Calculated properties

- MnGeI4 [C2/m]: r2SCAN+U+rVV10 mean Bader basin volume (Mn) 13.7 Å³, mean Bader basin volume (Ge) 18.9 Å³, mean Bader basin volume (I) 44.0 Å³
- Cs2UOI5 [I4mm]: r2SCAN+U mean Bader basin volume (Cs) 43.4 Å³, mean Bader basin volume (U) 20.0 Å³, mean Bader basin volume (O) 21.2 Å³, mean Bader basin volume (I) 53.9 Å³
- Pt6AuAl [P4/mmm]: DFT (r2SCAN) mean Bader basin volume (Pt) 16.9 Å³, mean Bader basin volume (Au) 15.8 Å³, mean Bader basin volume (Al) 4.8 Å³
- Fr2PtSb2 [Cmcm]: r2SCAN+rVV10 mean Bader basin volume (Fr) 44.3 Å³, mean Bader basin volume (Pt) 27.6 Å³, mean Bader basin volume (Sb) 42.0 Å³
- NdNiO2 [P4/mmm]: r2SCAN+U mean Bader basin volume (Nd) 16.0 Å³, mean Bader basin volume (Ni) 12.2 Å³, mean Bader basin volume (O) 11.3 Å³
- RbLi2VS4 [Ama2]: r2SCAN+rVV10 mean Bader basin volume (Rb) 29.8 Å³, mean Bader basin volume (Li) 3.6 Å³, mean Bader basin volume (V) 9.6 Å³, mean Bader basin volume (S) 37.5 Å³
- C12H18N2S4 [P21/c]: r2SCAN+rVV10 mean Bader basin volume (C) 8.8 Å³, mean Bader basin volume (H) 6.3 Å³, mean Bader basin volume (N) 15.3 Å³, mean Bader basin volume (S) 25.9 Å³
- BaPt3AuGa [P-6m2]: DFT (r2SCAN) mean Bader basin volume (Ba) 23.7 Å³, mean Bader basin volume (Pt) 21.3 Å³, mean Bader basin volume (Au) 18.9 Å³, mean Bader basin volume (Ga) 13.1 Å³
- TaWNi6 [Pmm2]: DFT (r2SCAN) mean Bader basin volume (Ta) 12.4 Å³, mean Bader basin volume (W) 13.6 Å³, mean Bader basin volume (Ni) 11.4 Å³
- V3OF11 [P1]: r2SCAN+U+rVV10 mean Bader basin volume (V) 6.6 Å³, mean Bader basin volume (O) 13.2 Å³, mean Bader basin volume (F) 13.3 Å³
- Hf2NbSn [P4/mmm]: DFT (r2SCAN) mean Bader basin volume (Hf) 17.5 Å³, mean Bader basin volume (Nb) 21.4 Å³, mean Bader basin volume (Sn) 26.6 Å³
- Ni3Pt2 [P-1]: DFT (r2SCAN) mean Bader basin volume (Ni) 10.4 Å³, mean Bader basin volume (Pt) 16.2 Å³